formula	symmetry	system	experiment	functional	result
Al1 Ca1 Si1	P-6m2	-	-	r2SCAN	magnetic moment 0.0 μB/atom
S3 Se2 Te1 W3	Cm	-	-	r²SCAN+rVV10	magnetic moment 0.0 μB/atom
In1 Te1	I4/mcm	-	In1 Te1 (tetragonal, I4/mcm): density 6.29 g/cm³	r2SCAN	density 6.38 g/cm³; energy above competing phases 345 meV/atom; cohesive energy 2.47 eV/atom; states at Fermi level 0.29 per eV per atom
F2 H1 O1 Sc1	Pmc21	-	-	r2SCAN	density 2.63 g/cm³; energy above competing phases 13 meV/atom; cohesive energy 5.42 eV/atom
Cs2MnCl5	P4/mmm	-	-	r²SCAN+U+rVV10	density 3.20 g/cm³; energy above competing phases 4 meV/atom
Au1 O2 Sc1	R-3m	-	-	PBEsol	magnetic moment 0.0 μB/atom
Al1 Au2 Gd1	Fm-3m	-	-	r2SCAN	density 12.01 g/cm³; energy above competing phases 116 meV/atom; cohesive energy 4.30 eV/atom; states at Fermi level 0.41 per eV per atom
Cu3 Ir4 O12	Im-3	double counting: following, kelvin: 600	-	PBEsol+DMFT at 600 K, paramagnetic	paramagnet's gap by DMFT 0.0 eV; mass enhancement by DMFT 1.0; electronic heat capacity coefficient γ by DMFT, per formula unit 62.4 mJ/(mol K²); paramagnet's largest lasting local moment along one axis by DMFT 0.0 μB; largest instantaneous local moment along one axis by DMFT 0.31 μB